First-principles data

## Zn-on-Al substitutional defect near the amorphous Al$_{2}$O$_{3}$/amorphous InGaZn$_{4}$O$_{7}$ heterointerface, within a-Al$_{2}$O$_{3}$, 0.1 Å beyond interface 2, first shell of 4 O
HISS results
remark: one site in one model; shallow levels aren't counted
stable charge state q at E$_{F}$ = E$_{V}$ (amorphous InGaZn$_{4}$O$_{7}$): 0.00 e
stable charge state with the Fermi level at the conduction band minimum of a-InGaZn$_{4}$O$_{7}$: -1 e

## In-on-Hf substitutional defect near the amorphous HfO$_{2}$/amorphous InGaZn$_{4}$O$_{7}$ heterointerface, within a-HfO$_{2}$, 2.0 Å beyond interface 2, first shell of 8 O
r2SCAN meta-GGA results
remark: one site in one model; shallow levels aren't counted; includes a wider rearrangement of the stack
stable charge state q at E$_{F}$ = E$_{V}$ (amorphous InGaZn$_{4}$O$_{7}$): 0.00 e
stable charge state with the Fermi level at the conduction band minimum of a-InGaZn$_{4}$O$_{7}$: -1 e